Within DD-PBE0 on HSE06 geometries, a complex of a substitutional Ge impurity at the Al site and a substitutional Zr impurity at the Al site in alpha-Al₂O₃ (space group R3̄c) (charge -1, spin 1/2, about C3 symmetry, nucleus: Zr with 6 O at 2.01 to 2.18 Å, part of the defect, 2.68 Å from the atom with the most spin) (remark: the isotropic part is numerically unsure by about 3 MHz; the isotropic part lacks core polarization) is found to have an isotropic ⁹¹Zr hyperfine coupling a of -24.9 MHz.
Within DFT-r2SCAN, a Ga atom (bonded to 4 O; 3.07 Å from the defect) at an O vacancy with one H 2.2 Å away (charge -1; as H on metal; the missing O was bonded to 2 Ga and 1 Zn; the metals nearest to the vacant site are Ga at 1.4 Å, Ga at 1.6 Å, Zn at 2.4 Å, Ga at 2.7 Å and Zn at 3.1 Å) in amorphous Ga-Zn-O with Ga:Zn = 5:1 (remark: not checked against measurements; a learned potential made the glass; metals trap two of the electrons; without the cell's charged background, about 0.2 eV higher per unit of positive charge; with the core hole its sign may differ) is found to have an initial-state Ga 1s binding-energy shift (relative to its element's mean in the defect-free film) of 0.27 eV and an initial-state Ga 1s binding-energy shift (relative to the same atom without the defect) of -0.10 eV.
Within DFT-r2SCAN, an O atom (bonded to 1 In and 2 Zn; 3.01 Å from the defect) at an O vacancy (charge 0; the missing O was bonded to 2 In, 1 Ga and 1 Zn; nearest metals In at 1.8 Å, Zn at 1.9 Å, In at 2.3 Å, Zn at 3.2 Å and Ga at 3.2 Å) in amorphous phase of In-Ga-Zn-O with 1:3:2 cation stoichiometry (remark: such values missed their lab check; a learned potential made the glass; includes a lasting rearrangement of the glass) is found to have a quadrupole coupling C_Q of ¹⁷O of 5.78 MHz and a field-gradient asymmetry η of 0.52.
Within HSE06 ΔSCF, an added N atom (bonded to 2 In at 2.04 to 2.08 Å and 2 Hf at 2.06 to 2.18 Å; 0.1 Å into the amorphous In2O3 from the interface) at an O vacancy with 2 N in place of 2 O beside it (charge +6; 0.7 Å into the amorphous In2O3 from the interface) in a stack of amorphous HfO2 on amorphous In2O3 (remark: atoms' shifts narrowly missed their lab check; one small model of the interface; includes a wider rearrangement of the stack; an unsure alignment; atoms move off their sites; the defect has rebonded away from its first site) is found to have a core-level N 1s binding energy (from the valence band maximum of amorphous In2O3, calibrated to one measured line) of 393.83 eV.
Within DFT-HSE06, monoclinic (P21/c) Hf0.25Zr0.75O2 with Si on 3.12% of the cation sites (stress-free, one quasi-random Zr24Hf7SiO64 cell) (remark: not checked against measurements) is found to have a mean optical permittivity of 4.41.
Within rev-vdW-DF2, Sn in place of one Si atom 5.4 Å below the Sc-terminated ScSi(010) surface (axes c < a < b) (remark: run without spin, though it may be magnetic) is found to have a height of Sn above the clean surface's top atoms of -5.22 Å, a displacement of Sn from the lattice site of 0.17 Å, a distance from Sn to the nearest Si of 2.62 Å, a distance from Sn to the nearest Sc of 2.80 Å, a Bader charge of Sn of -1.13 e and a largest displacement of a host atom of 0.21 Å.
A C atom (in C2H5Zn; bonded to 3 H and C) of the adsorbed product of the step N-H* + ZnEt2 → N-ZnEt* + C2H6 on AlN (101̄0) face with all top aluminum sites singly occupied by NH₂ and all top nitrogen sites singly occupied by hydrogen (adsorption density 1.08 nm⁻²) was studied in PBEsol ΔSCF on r2SCAN+rVV10 geometries (remark: its lab check passed, but had no case like this; the product may have lower forms), where its core-level C 1s binding energy (from the vacuum level of the adsorbate-free surface, calibrated to one measured line) equals 289.16 eV.
Within r2SCAN+rVV10, H₂O₂/Pt(111), clean surface (coverage 0.94 per nm², reacted: split into 2 × OH (on Pt), 1 O-O bond opened) (remark: this method missed its lab check; other products may be lower) is found to have a reactive adsorption energy from the gas (negative if exothermic) of -2.76 eV.